Computed values

Ti₂S₃Se in P3m1 by rev-vdW-DF2 => ρ 3.756 g/cm³, ⟨d_NN⟩ 2.441 Å, cell length a 3.418 Å, length of lattice vector c 11.83 Å, avg. NN distance at the Ti site (6 neighbors) 2.455 Å
HfSnO₄ in P2₁/c by DFT (PBEsol) => formation energy from the elements -2.67 eV/atom